crystal; case; functional; remark; ΔE_B(Ti 2p3/2) relative to the substrate line [eV]
clean (100) surface of TiN; "surface Ti atom (bonded to 5 N, and to C of the adsorbate; level with the adsorbate-free surface's top heavy atom) beside reacted hexafluorobutadiene (split into C4F5 (on Ti) and F (on Ti)), coverage = 0.86/nm2"; RPBE ΔSCF on r2SCAN+rVV10 geometries; "its lab check passed, but had no case like this; other products may be lower"; 0.15
TiSi2(001) (Strukturbericht C54, clean surface); "surface Ti atom (bonded to 7 Si, and to N of the adsorbate; level with the adsorbate-free surface's top heavy atom) beside intact adsorbed NH2, coverage = 0.64/nm2"; RPBE ΔSCF on r2SCAN+rVV10 geometries; "its lab check passed, but had no case like this; the thin slab distorts; the surface is metastable, as it has a lower form"; 0.56